Calculated properties

Task: estimate the DFT (r2SCAN) result for TaSiP in P4/nmm.
Answer: density of states within about 0.2 eV of the Fermi energy 0.217 states/eV per atom

Q: What does HSE03 give for AgAuPdSn in P3m1, #156?
A: The density of states within about 0.2 eV of the Fermi energy is 0.304 states/eV per atom and the ⟨v_F⟩ is 7.746 10⁵ m/s.

Task: estimate the DFT (LDA) result for Zr₂PtGe in P2₁/m, #11.
Answer: density of states within about 0.2 eV of the Fermi energy 0.791 states/eV per atom

Q: What does DFT (LDA) give for a (100)-oriented SrPdAgSi₂ surface in I4̄m2, #119 (6.5 Å film)?
A: The density of states within about 0.2 eV of the Fermi energy is 0.631 states/eV per atom.

Q: What does DFT (PBEsol) give for a (100)-oriented SrAgIn₂Sn surface in I4mm, #107 (9.2 Å film) (remark: doubtful)?
A: The density of states within about 0.2 eV of the Fermi energy is 0.536 states/eV per atom.

Task: estimate the DFT (r2SCAN) result for a (101̄0)-oriented Zr₃Ru₂NiGa₃ surface in P6̄2m, #189 (18.4 Å film).
Answer: density of states within about 0.2 eV of the Fermi energy 0.631 states/eV per atom

Q: What does DFT (r2SCAN) give for the (100) surface of Co2PtPd in P4/nmm (5.3 Å film)?
A: The density of states within about 0.2 eV of the Fermi energy is 0.814 states/eV per atom, the spin polarisation of the electronic states near the Fermi level is -60.08 % and the largest local spin magnetic moment μ_spin is 2.180 μ_B.

Q: What does r²SCAN+SOC give for a (110)-oriented MgZrPtAg surface in F4̄3m, #216 (4.6 Å film)?
A: The density of states within about 0.2 eV of the Fermi energy is 0.789 states/eV per atom.

Task: estimate the DFT (PBEsol) result for a (110) film of MgAg2Cu (about 11 Å thick, with Cd for the outermost Ag).
Answer: density of states within about 0.2 eV of the Fermi energy 0.368 states/eV per atom

Task: estimate the MS0 result for the (100) surface of Ca2Au2Zn in P4/mbm (11.0 Å film) (remark: doubtful).
Answer: density of states within about 0.2 eV of the Fermi energy 0.448 states/eV per atom

Q: What does r²SCAN+D3(BJ) give for a two-dimensional crystal of TiZrTaSe₆ in R3, #146 (1 layer) (remark: doubtful)?
A: The density of states within about 0.2 eV of the Fermi energy is 0.450 states/eV per atom.

Q: What does DFT (PBEsol) give for a (010)-oriented Fe₃B surface in Pnma, #62 (13.0 Å film)?
A: The density of states within about 0.2 eV of the Fermi energy is 0.875 states/eV per atom, the spin polarisation of the electronic states near the Fermi level is -10.29 % and the largest local spin magnetic moment μ_spin is 2.471 μ_B.

Task: estimate the HISS result for a (112̄0)-oriented SrLaPt₂P₂ surface in P3̄m1, #164 (4.1 Å film) (remark: doubtful).
Answer: density of states within about 0.2 eV of the Fermi energy 0.281 states/eV per atom

Task: estimate the GAM result for a (100)-oriented LaAg₂Al₂ surface in P4/nmm, #129 (8.8 Å film).
Answer: density of states within about 0.2 eV of the Fermi energy 0.688 states/eV per atom

Q: What does DFT (r2SCAN) give for a (010)-oriented Hf₂CoSn surface in P2₁/m, #11 (5.4 Å film)?
A: The density of states within about 0.2 eV of the Fermi energy is 0.682 states/eV per atom.

Task: estimate the HISS result for the (001) surface of PtCuZn3 in C2/c (6.5 Å film).
Answer: density of states within about 0.2 eV of the Fermi energy 0.248 states/eV per atom

Task: estimate the DFT (LDA) result for a (100) film of Pd2Zn5 (about 13 Å thick, with Hg for the outermost Zn).
Answer: density of states within about 0.2 eV of the Fermi energy 0.332 states/eV per atom

Task: estimate the hybrid DFT (HSE06) result for a (110)-oriented MgInSnBi surface in P4mm, #99 (9.7 Å film) (remark: doubtful).
Answer: density of states within about 0.2 eV of the Fermi energy 0.325 states/eV per atom

Q: What does r²SCAN+rVV10 give for the (11-20) surface of Co3Zn in P-6m2 (6.3 Å film)?
A: The density of states within about 0.2 eV of the Fermi energy is 0.658 states/eV per atom, the spin polarisation of the electronic states near the Fermi level is -45.19 % and the largest local spin magnetic moment μ_spin is 2.114 μ_B.

Q: What does DFT (LDA) give for the (010) surface of Ta5Ru in Cmmm (6.8 Å film)?
A: The density of states within about 0.2 eV of the Fermi energy is 1.075 states/eV per atom.

Task: estimate the DFT (r2SCAN) result for a (0001)-oriented Ni3Sn-type La₃Al surface in P6₃/mmc, #194 (8.1 Å film).
Answer: density of states within about 0.2 eV of the Fermi energy 1.145 states/eV per atom

Q: What does DFT (PBEsol) give for the (100) surface of SrAuZn3 in I4mm (8.5 Å film)?
A: The density of states within about 0.2 eV of the Fermi energy is 0.543 states/eV per atom.

Q: What does DFT (PBEsol) give for a (110)-oriented film of LaNi₃Zn₂ (about 12 Å thick (on the ordered crystal's own axes), with Cu for the outermost Ni)?
A: The density of states within about 0.2 eV of the Fermi energy is 0.493 states/eV per atom.

Q: What does DFT (PBEsol) give for a (010)-oriented Ni₂AlP surface in P2₁/c, #14 (5.4 Å film) (remark: doubtful)?
A: The density of states within about 0.2 eV of the Fermi energy is 0.437 states/eV per atom.